Simulation summary

bilayer of GaSe-type GaInS2 (S-In-Ga-S from the bottom) on GaSe in AbbA CbbC stacking, sites lettered from the bottom, anions in capitals, strained to a common lattice
functional: rev-vdW-DF2
remark: not checked against measurements; sensitive to the choice of valence shells
relative stacking energy (reference: AbbA BaaB): -1.06 meV per unit cell
interlayer separation measured between the facing planes of atoms: 3.074 Å

antiparallel bilayer of GaSe-type AlS on GaS in AbbA AccA stacking, sites lettered from the bottom, anions in capitals, strained to a common lattice
functional: optB86b-vdW
remark: not checked against measurements
relative stacking energy (reference: AbbA BaaB): 61.46 meV per unit cell
interlayer separation measured between the facing planes of atoms: 3.717 Å
electrostatic potential jump from the vacuum below to the vacuum above: 8.3 mV